Simulation summary

[r2SCAN+rVV10 with HSE06 band edges] hexagonal NbB2(11-20)/orthorhombic Ag2BaSnS4(010) Schottky contact (remark: this method failed a lab check: a barrier's change between two metals on one substrate): n-type Schottky barrier height = 0.97 eV, p-type Schottky barrier height = 0.35 eV
[r²SCAN] Ru2Si/ZnO(0001): interface energy = 1.48 J m-2
[r2SCAN+rVV10 with HSE06 band edges] tetragonal NbPd3(001)/cubic NbRuSb(100) Schottky contact (remark: this method failed a lab check: a barrier's change between two metals on one substrate): n-type Schottky barrier height = 0.36 eV, p-type Schottky barrier height = 0.63 eV
[r2SCAN+rVV10 with HSE06 band edges] monolayer PdS2 on TiN(100) (remark: this method failed a lab check: a barrier's change between two contacts, against spectra): n-type Schottky barrier height = 0.584 eV, p-type Schottky barrier height = 1.653 eV
[dielectric-dependent PBE0] a-Dy0.7Y0.3O1.5–GaN interface (remark: a learned potential made the glass; 4f levels left out): calculated electronic band gap of the insulating layer = 5.404 eV
[a dielectric-dependent hybrid with spin–orbit coupling] KNbO3/Na0.5Ag0.5TaO3 on KNbO3(001): Ev(KNbO3) - Ev(Na0.5Ag0.5TaO3) = -0.250 eV, calculated bandgap of KNbO3 = 2.889 eV, calculated bandgap of Na0.5Ag0.5TaO3 = 3.522 eV
[r2SCAN with HSE06 band edges] Ni4B3/GaN(10-10) (remark: this method failed its lab check): n-type Schottky barrier height = 0.95 eV, p-type Schottky barrier height = 2.20 eV
[r2SCAN+rVV10] tetragonal Y2BiO2(001)/hexagonal AgCoO2(10-12) junction (remark: this method failed a lab check: work of separation): work of separation (WoS) = 3.25 J m-2
[r2SCAN+rVV10] hexagonal Mn5Ge3(10-10)/X1-La2SiO5(10-1) junction: shortest interatomic distance across the interface = 2.01 Å, interfacial dipole energy = 1.66 eV
[r2SCAN+rVV10] Ga(010) on top of sinoite-structured Si2N2O(110) (remark: this method failed its lab check): interfacial cleavage energy = 1.63 J m-2, min(W_sep, 2γ_metal) = 1.63 J m-2, wetting angle = 76 deg
[r²SCAN] C-doped NiSi(100)/Si(111) interface (C on Si site), 1.3×10¹⁴ cm⁻² (remark: another sort of site lies lower; the contact is strongly strained; an idealized interface; this method failed its lab check): energy change on moving the impurity from the main interface site to the Ni site in the bulk of NiSi = 1.11 eV, energy change on moving the impurity from the main interface site to the Si site in the bulk of NiSi = 2.27 eV
[r²SCAN] Ge_Ga at the ErAs(001)/GaAs(001) interface with As termination, 0.78×10¹⁴ cm⁻² (remark: the Fermi level reaches a band edge; an idealized interface; this method failed its lab check on Si and Ge): Schottky barrier height change for electrons relative to the clean interface = -0.06 eV
[HSE06 with spin–orbit coupling] Al0.5625Ga0.4375As0.9375Sb0.0625/InGaP (75% In) heterostructure on a (110) GaAs substrate: Ec(In0.75Ga0.25P) - Ec(Al0.5625Ga0.4375As0.9375Sb0.0625) = -0.317 eV, Ev(Al0.5625Ga0.4375As0.9375Sb0.0625) - Ev(In0.75Ga0.25P) = 0.167 eV, calculated bandgap of Al0.5625Ga0.4375As0.9375Sb0.0625 = 1.771 eV, calculated bandgap of In0.75Ga0.25P = 1.621 eV
[r2SCAN+rVV10] bct Pa(110)/cubic YB6(111) junction: work of separation (WoS) = 2.59 J m-2, shortest interatomic distance across the interface = 2.47 Å, contact potential difference V_CPD = -0.76 eV
[r2SCAN+rVV10 with HSE06 band edges] C2/c Y2SiO5(11-1) on Fm-3m Mg2Sn(111): Ev(Y2SiO5) - Ev(Mg2Sn) = -5.09 eV, Ec(Y2SiO5) - Ec(Mg2Sn) = 1.43 eV
[r2SCAN+rVV10 with HSE06 band edges] orthorhombic ZnGeN2(010) covered by orthorhombic TiP2S6(100): Ev(TiP2S6) - Ev(ZnGeN2) = -0.34 eV, Ec(TiP2S6) - Ec(ZnGeN2) = -1.28 eV
[r2SCAN+rVV10] tetragonal CuGaSe2(110)/cubic ZnS(110) junction: interfacial separation energy per unit area = 1.17 J m-2, shortest interatomic distance across the interface = 2.23 Å, dipole at the interface = 0.09 eV
[r2SCAN+rVV10] cubic LiZn(100)/scheelite-type HfGeO4(001) junction (remark: this method failed a lab check: work of separation): work of separation (WoS) = 1.14 J m-2
[r2SCAN+rVV10 with HSE06 band edges] Ti3C2Cl2/ML MoS2 contact (remark: this method failed a lab check: a barrier's change between two contacts, against spectra): n-type Schottky barrier height = 0.483 eV, p-type Schottky barrier height = 1.595 eV
[r2SCAN+rVV10] fluorite-type NiSi2(111)/hexagonal BeO(11-20) junction (remark: this method failed a lab check: work of separation): work of separation (WoS) = 0.44 J m-2
[r²SCAN] Ta2Ni on InAlAs2(001): interface energy = 0.68 J m-2
[r2SCAN+rVV10 with HSE06 band edges] Cu(111) on Hf-ended SrHfO3(010) (orthorhombic perovskite structure): n-type Schottky barrier height = 2.67 eV
[r2SCAN with HSE06 band edges] TaIr3/AlAs(001) (remark: this method failed its lab check): n-type Schottky barrier height = 0.91 eV, p-type Schottky barrier height = 1.09 eV
[r2SCAN+rVV10] TiAl(101) on top of spinel-structured ZnGa2O4(001) (remark: this method failed its lab check): interfacial cleavage energy = 1.63 J m-2, min(W_sep, 2γ_metal) = 1.63 J m-2, wetting angle = 102 deg